Simulation summary

Gd3CCl3 in I4_132, #214 by r2SCAN -> shear modulus μ 34.7 GPa, elastic modulus (E) 85.3 GPa, Poisson's ratio (μ) 0.23, volumetric mass density 6.24 g/cm³, B 52.6 GPa, universal anisotropy index (5G_V/GR + KV/KR − 6) 0.74
BaCa2Ge4 in Immm, #71 by r2SCAN -> shear modulus μ 31.6 GPa, elastic modulus (E) 77.1 GPa, Poisson's ratio (μ) 0.22, volumetric mass density 4.61 g/cm³, B 45.5 GPa, universal anisotropy index (5G_V/GR + KV/KR − 6) 0.23
Ba3PdSn2O9 in P-3m1, #164 by r2SCAN -> shear modulus μ 99.5 GPa, elastic modulus (E) 246 GPa, Poisson's ratio (μ) 0.24, volumetric mass density 7.24 g/cm³, B 155 GPa, universal anisotropy index (5G_V/GR + KV/KR − 6) 0.01
Eu4OI6 in P6_3mc, #186 by r2SCAN+rVV10 -> shear modulus μ 14.0 GPa, elastic modulus (E) 36.4 GPa, Poisson's ratio (μ) 0.30, volumetric mass density 6.25 g/cm³, B 30.8 GPa, universal anisotropy index (5G_V/GR + KV/KR − 6) 0.04
Ta5VRh2 in P-4m2, #115 by r2SCAN -> shear modulus μ 115 GPa, elastic modulus (E) 298 GPa, Poisson's ratio (μ) 0.29, volumetric mass density 14.7 g/cm³, B 236 GPa, universal anisotropy index (5G_V/GR + KV/KR − 6) 0.57
SrSb2F12 in P-1, #2 by r2SCAN+rVV10 -> shear modulus μ 18.2 GPa, elastic modulus (E) 45.0 GPa, Poisson's ratio (μ) 0.24, volumetric mass density 4.73 g/cm³, B 27.9 GPa, universal anisotropy index (5G_V/GR + KV/KR − 6) 0.88
PtIn6Ga2O8 in Fm-3m, #225 by r2SCAN -> shear modulus μ 59.4 GPa, elastic modulus (E) 157 GPa, Poisson's ratio (μ) 0.32, volumetric mass density 7.58 g/cm³, B 144 GPa, universal anisotropy index (5G_V/GR + KV/KR − 6) 0.56
SmPd2Ga in Pnma, #62 by r2SCAN -> shear modulus μ 35.5 GPa, elastic modulus (E) 96.4 GPa, Poisson's ratio (μ) 0.36, volumetric mass density 9.60 g/cm³, B 112 GPa, universal anisotropy index (5G_V/GR + KV/KR − 6) 0.47
HfPt5Sb in P4/mmm, #123 by r2SCAN -> shear modulus μ 55.8 GPa, elastic modulus (E) 153 GPa, Poisson's ratio (μ) 0.37, volumetric mass density 17.2 g/cm³, B 195 GPa, universal anisotropy index (5G_V/GR + KV/KR − 6) 0.81
Ti6Pd5Au in Immm, #71 by r2SCAN -> shear modulus μ 64.4 GPa, elastic modulus (E) 171 GPa, Poisson's ratio (μ) 0.33, volumetric mass density 8.99 g/cm³, B 162 GPa, universal anisotropy index (5G_V/GR + KV/KR − 6) 1.2
ScMg2Sn2 in Cmcm, #63 by r2SCAN -> shear modulus μ 38.4 GPa, elastic modulus (E) 94.5 GPa, Poisson's ratio (μ) 0.23, volumetric mass density 4.83 g/cm³, B 57.9 GPa, universal anisotropy index (5G_V/GR + KV/KR − 6) 0.21
TeSe in Fm-3m by r2SCAN+rVV10 -> shear modulus μ 10.3 GPa, elastic modulus (E) 29.4 GPa, Poisson's ratio (μ) 0.43, volumetric mass density 6.42 g/cm³, B 68.0 GPa, universal anisotropy index (5G_V/GR + KV/KR − 6) 11